formula & space group & system & method & remark & result \\
\hline
BaCa$_{2}$LaAg$_{4}$ & R-3m, rhombohedral & potassium substituting for barium, 1 in 4 & PBEsol & - & energy of substitution 1.06 eV \\
CrTiWN3 & P3m1 & neutral O interstitial, 24-atom cell & HSE06 & doubtful & total spin moment m$_{s}$ of the cell 6.022 μB; largest local magnetic moment (spin contribution) 2.494 μB \\